Crystal & Case & Functional & Remark & Base-10 logarithm of the reaction probability per incident gas molecule at 300 °C, if not blocked by the layer \\
\hline
BH$_3$* → BH$_2$* + H* on Mo(110) already carrying 1.7 × 10¹⁴ (CH$_3$)$_3$CN/cm² & 1.75 nm² cell & harmonic transition-state theory on optB88-vdW//rev-vdW-DF2 & the same calculation in rev-vdW-DF2 missed its lab check on clean surfaces' barriers; any barrier to entering the layer is left out & 0.0 \\
reaction RuCp2* → Ru(cyclo[CCHCHCHCH])(Cp)* + H* on Ru(0001) precovered with 1.9 (Cp) per nm² & 1.59 nm² cell & harmonic transition-state theory on optB88-vdW//rev-vdW-DF2 & the same calculation in rev-vdW-DF2 missed its lab check on clean surfaces' barriers; any barrier to entering the layer is left out; may be too fast, as any rise to the separated fragments isn't counted & 0.0 \\